Calculated properties

amorphous In-Zn-O with In:Zn = 1:1, 90 O atoms, sample 6, generated by quenching, no defect introduced | DFT (r2SCAN) (remark: such values missed their lab check; a learned potential made the glass) | mean size of the quadrupole coupling C_Q of ¹⁷O (over all) 2.64 MHz | mean size of the quadrupole coupling C_Q of ¹⁷O (over the 15 bonded to 3 metals) 4.09 MHz | mean size of the quadrupole coupling C_Q of ¹⁷O (over the 72 bonded to 4 metals) 2.41 MHz | mean size of the quadrupole coupling C_Q of ¹⁷O (over the 3 bonded to 5 metals) 0.94 MHz